Hf3S4 in Cmmm, no. 65 by r2SCAN -> ρ 8.33 g/cm³, signed distance to the hull of all other phases (positive above) 99 meV per atom, crystal binding energy relative to isolated atoms 6.06 eV atom⁻¹, density of states at the Fermi level 0.40 per eV per atom
ZrHgCd in Pnma, no. 62 by r2SCAN -> ρ 10.54 g/cm³, crystal binding energy relative to isolated atoms 2.57 eV atom⁻¹, density of states at the Fermi level 0.539 per eV per atom
GeSi3C4 in I-42m, no. 121 by r2SCAN+rVV10 -> ρ 3.99 g/cm³, signed distance to the hull of all other phases (positive above) 86 meV per atom, crystal binding energy relative to isolated atoms 6.33 eV atom⁻¹
WC-type molybdenum mononitride by r2SCAN -> ρ 9.06 g/cm³, crystal binding energy relative to isolated atoms 5.62 eV atom⁻¹, density of states at the Fermi level 0.528 per eV per atom; vs experiment: MoN (phase not stated): density = 9180 kg/m³, or 9.18 g/cm³
Li2SbAsO4F4 in P-1 by r2SCAN+rVV10 -> ρ 4.84 g/cm³, signed distance to the hull of all other phases (positive above) 8 meV per atom, crystal binding energy relative to isolated atoms 4.24 eV atom⁻¹
orthorhombic Cr2Mo3O12 in Pbcn by r2SCAN -> ρ 3.57 g/cm³, signed distance to the hull of all other phases (positive above) -27 meV per atom, crystal binding energy relative to isolated atoms 5.61 eV atom⁻¹
Ba8Y4CuW3O24 in I4/mmm by r2SCAN+U -> ρ 6.80 g/cm³, signed distance to the hull of all other phases (positive above) 19 meV per atom
CuSi2O4(OH) in P-1, no. 2 by r2SCAN+U+rVV10 -> ρ 3.03 g/cm³
indium monobismuthide in P4/nmm, no. 129 by LDA -> ρ 9.44 g/cm³, signed distance to the hull of all other phases (positive above) -8 meV per atom, density of states at the Fermi level 0.20 per eV per atom
gamma-brass Cu9Ga4 by r2SCAN -> ρ 8.73 g/cm³, signed distance to the hull of all other phases (positive above) -7 meV per atom, crystal binding energy relative to isolated atoms 3.69 eV atom⁻¹, density of states at the Fermi level 0.21 per eV per atom
Zn2Ge3O8 in Pmn21, no. 31 by r2SCAN -> ρ 6.10 g/cm³, signed distance to the hull of all other phases (positive above) 59 meV per atom, crystal binding energy relative to isolated atoms 4.59 eV atom⁻¹; vs experiment: Zn2Ge3O8 (ordered spinel, P4332): density = 5.72 g/cm³ (X-ray density)
K3HI2 in Pnma, no. 62 by r2SCAN+rVV10 -> ρ 2.83 g/cm³, signed distance to the hull of all other phases (positive above) 32 meV per atom, crystal binding energy relative to isolated atoms 2.53 eV atom⁻¹
Cs4AsCl3 in P21, no. 4 by r2SCAN+rVV10 -> ρ 3.66 g/cm³, signed distance to the hull of all other phases (positive above) 53 meV per atom, crystal binding energy relative to isolated atoms 3.12 eV atom⁻¹
Ca4MgSn3 in I4/mcm, no. 140 by r2SCAN -> ρ 3.93 g/cm³, signed distance to the hull of all other phases (positive above) 13 meV per atom, crystal binding energy relative to isolated atoms 3.18 eV atom⁻¹, density of states at the Fermi level 0.84 per eV per atom
KIn3C2 in Immm, no. 71 by r2SCAN -> ρ 4.81 g/cm³, signed distance to the hull of all other phases (positive above) 40 meV per atom, crystal binding energy relative to isolated atoms 4.02 eV atom⁻¹, density of states at the Fermi level 0.26 per eV per atom
Co2Ni3Zn2Ga2Ge2 in Immm, no. 71 by r2SCAN -> ρ 8.44 g/cm³, signed distance to the hull of all other phases (positive above) 94 meV per atom, crystal binding energy relative to isolated atoms 3.78 eV atom⁻¹, density of states at the Fermi level 0.27 per eV per atom
Lu3InN4 in P2/c, no. 13 by r2SCAN -> ρ 10.88 g/cm³, signed distance to the hull of all other phases (positive above) 59 meV per atom, crystal binding energy relative to isolated atoms 5.80 eV atom⁻¹
Gd7Cu16ZnO32 in P2 by r2SCAN -> ρ 7.30 g/cm³, signed distance to the hull of all other phases (positive above) 17 meV per atom, crystal binding energy relative to isolated atoms 5.00 eV atom⁻¹, density of states at the Fermi level 0.16 per eV per atom
Be2GaPN4 in Pmn21 by r2SCAN -> ρ 4.23 g/cm³, signed distance to the hull of all other phases (positive above) -15 meV per atom, crystal binding energy relative to isolated atoms 5.18 eV atom⁻¹
GeV2O6 in P-1, no. 2 by r2SCAN+U -> ρ 4.83 g/cm³, signed distance to the hull of all other phases (positive above) 61 meV per atom
Si12O23 in C2, no. 5 by r2SCAN -> ρ 2.64 g/cm³, signed distance to the hull of all other phases (positive above) 35 meV per atom, crystal binding energy relative to isolated atoms 6.38 eV atom⁻¹
Ti3Hg2C2 in R-3m, no. 166 by r2SCAN -> ρ 9.39 g/cm³, signed distance to the hull of all other phases (positive above) -16 meV per atom, crystal binding energy relative to isolated atoms 5.02 eV atom⁻¹, density of states at the Fermi level 0.26 per eV per atom
Co16Si15As in R3, no. 146 by r2SCAN -> ρ 7.03 g/cm³, signed distance to the hull of all other phases (positive above) 35 meV per atom, crystal binding energy relative to isolated atoms 5.07 eV atom⁻¹, density of states at the Fermi level 0.16 per eV per atom
rock-salt zinc monosulfide by r2SCAN -> ρ 4.99 g/cm³, signed distance to the hull of all other phases (positive above) 311 meV per atom, crystal binding energy relative to isolated atoms 2.88 eV atom⁻¹; vs experiment: ZnS (phase not stated): density = 4.09 g/cm³ (300 K), cohesive energy = 145 kcal/mol (thermochemical cycle)